First-principles data

CrGe (chromium monogermanide) (P213) by r2SCAN meta-GGA → single-axis rms displacement u_rms (Cr, 0 K) 0.044 angstrom, single-axis rms displacement u_rms (Ge, 0 K) 0.042 angstrom
La2GaN3 (C2/c) by r2SCAN meta-GGA → single-axis rms displacement u_rms (La, 0 K) 0.034 angstrom, single-axis rms displacement u_rms (Ga, 0 K) 0.036 angstrom, single-axis rms displacement u_rms (N, 0 K) 0.061 angstrom
In2TeO6 (indium tellurate) (Pnnm) by r2SCAN meta-GGA → single-axis rms displacement u_rms (In, 0 K) 0.033 angstrom, single-axis rms displacement u_rms (Te, 0 K) 0.029 angstrom, single-axis rms displacement u_rms (O, 0 K) 0.055 angstrom
Sr2Co(SeO3)3 (P-1) by r2SCAN+U → single-axis rms displacement u_rms (Sr, 0 K) 0.043 angstrom, single-axis rms displacement u_rms (Co, 0 K) 0.044 angstrom, single-axis rms displacement u_rms (Se, 0 K) 0.040 angstrom, single-axis rms displacement u_rms (O, 0 K) 0.065 angstrom
TlNdSe2 (R-3m) by r2SCAN+rVV10 → single-axis rms displacement u_rms (Tl, 0 K) 0.045 angstrom, single-axis rms displacement u_rms (Nd, 0 K) 0.037 angstrom, single-axis rms displacement u_rms (Se, 0 K) 0.044 angstrom
Cs3LiF4 (C2/m) by r2SCAN meta-GGA → single-axis rms displacement u_rms (Cs, 0 K) 0.049 angstrom, single-axis rms displacement u_rms (Li, 0 K) 0.083 angstrom, single-axis rms displacement u_rms (F, 0 K) 0.079 angstrom
Cu2AlCrO4 (P-3m1) by r2SCAN+U → single-axis rms displacement u_rms (Cu, 0 K) 0.046 angstrom, single-axis rms displacement u_rms (Al, 0 K) 0.043 angstrom, single-axis rms displacement u_rms (Cr, 0 K) 0.035 angstrom, single-axis rms displacement u_rms (O, 0 K) 0.049 angstrom
Ga8BiAs7 (F-43m) by r2SCAN meta-GGA → single-axis rms displacement u_rms (Ga, 0 K) 0.044 angstrom, single-axis rms displacement u_rms (Bi, 0 K) 0.034 angstrom, single-axis rms displacement u_rms (As, 0 K) 0.041 angstrom
KLi4NbO5 (P-1) by r2SCAN meta-GGA → single-axis rms displacement u_rms (K, 0 K) 0.063 angstrom, single-axis rms displacement u_rms (Li, 0 K) 0.077 angstrom, single-axis rms displacement u_rms (Nb, 0 K) 0.033 angstrom, single-axis rms displacement u_rms (O, 0 K) 0.058 angstrom
Ta2FeB2 (P4/mbm) by r2SCAN meta-GGA → single-axis rms displacement u_rms (Ta, 0 K) 0.025 angstrom, single-axis rms displacement u_rms (Fe, 0 K) 0.037 angstrom, single-axis rms displacement u_rms (B, 0 K) 0.054 angstrom
ν-DyBO3 (P-1) by r2SCAN meta-GGA → single-axis rms displacement u_rms (Dy, 0 K) 0.030 angstrom, single-axis rms displacement u_rms (B, 0 K) 0.051 angstrom, single-axis rms displacement u_rms (O, 0 K) 0.057 angstrom
AgZnCr4Se8 (F-43m) by r2SCAN meta-GGA → single-axis rms displacement u_rms (Ag, 0 K) 0.044 angstrom, single-axis rms displacement u_rms (Zn, 0 K) 0.048 angstrom, single-axis rms displacement u_rms (Cr, 0 K) 0.044 angstrom, single-axis rms displacement u_rms (Se, 0 K) 0.041 angstrom
MgB4 (magnesium tetraboride) (Pnma) by r2SCAN meta-GGA → single-axis rms displacement u_rms (Mg, 0 K) 0.058 angstrom, single-axis rms displacement u_rms (B, 0 K) 0.052 angstrom
AlGeS (R-3m) by r2SCAN+rVV10 → single-axis rms displacement u_rms (Al, 0 K) 0.054 angstrom, single-axis rms displacement u_rms (Ge, 0 K) 0.044 angstrom, single-axis rms displacement u_rms (S, 0 K) 0.054 angstrom
half-Heusler ZrIrSb by r2SCAN meta-GGA → single-axis rms displacement u_rms (Zr, 0 K) 0.033 angstrom, single-axis rms displacement u_rms (Ir, 0 K) 0.028 angstrom, single-axis rms displacement u_rms (Sb, 0 K) 0.031 angstrom
BaLa2IrO6(O2) (P2/m) by r2SCAN meta-GGA → single-axis rms displacement u_rms (Ba, 0 K) 0.038 angstrom, single-axis rms displacement u_rms (La, 0 K) 0.033 angstrom, single-axis rms displacement u_rms (Ir, 0 K) 0.027 angstrom, single-axis rms displacement u_rms (O, 0 K) 0.059 angstrom
melilite-type Sr2CuSi2O7 by r2SCAN meta-GGA → single-axis rms displacement u_rms (Sr, 0 K) 0.043 angstrom, single-axis rms displacement u_rms (Cu, 0 K) 0.047 angstrom, single-axis rms displacement u_rms (Si, 0 K) 0.043 angstrom, single-axis rms displacement u_rms (O, 0 K) 0.063 angstrom
Ni3MnS4 (P-43m) by r2SCAN meta-GGA → single-axis rms displacement u_rms (Ni, 0 K) 0.047 angstrom, single-axis rms displacement u_rms (Mn, 0 K) 0.038 angstrom, single-axis rms displacement u_rms (S, 0 K) 0.050 angstrom
LiZn(SO4)F (lithium zinc fluorosulphate) (Pnma) by r2SCAN meta-GGA → single-axis rms displacement u_rms (Li, 0 K) 0.093 angstrom, single-axis rms displacement u_rms (Zn, 0 K) 0.045 angstrom, single-axis rms displacement u_rms (S, 0 K) 0.042 angstrom, single-axis rms displacement u_rms (O, 0 K) 0.063 angstrom, single-axis rms displacement u_rms (F, 0 K) 0.062 angstrom
SrV6O11 (Cc) by r2SCAN+U → single-axis rms displacement u_rms (Sr, 0 K) 0.044 angstrom, single-axis rms displacement u_rms (V, 0 K) 0.038 angstrom, single-axis rms displacement u_rms (O, 0 K) 0.054 angstrom
Er3Ag3Ga8 (Immm) by r2SCAN meta-GGA → single-axis rms displacement u_rms (Er, 0 K) 0.035 angstrom, single-axis rms displacement u_rms (Ag, 0 K) 0.042 angstrom, single-axis rms displacement u_rms (Ga, 0 K) 0.044 angstrom
Pt2GaCrO8 (Cmmm) by r2SCAN meta-GGA → single-axis rms displacement u_rms (Pt, 0 K) 0.023 angstrom, single-axis rms displacement u_rms (Ga, 0 K) 0.036 angstrom, single-axis rms displacement u_rms (Cr, 0 K) 0.035 angstrom, single-axis rms displacement u_rms (O, 0 K) 0.051 angstrom
CoAl2Cl8 (C2/c) by r2SCAN+U+rVV10 → single-axis rms displacement u_rms (Co, 0 K) 0.053 angstrom, single-axis rms displacement u_rms (Al, 0 K) 0.058 angstrom, single-axis rms displacement u_rms (Cl, 0 K) 0.064 angstrom
EuHBr (europium hydride bromide) (P4/nmm) by r2SCAN meta-GGA → single-axis rms displacement u_rms (Eu, 0 K) 0.039 angstrom, single-axis rms displacement u_rms (H, 0 K) 0.141 angstrom, single-axis rms displacement u_rms (Br, 0 K) 0.048 angstrom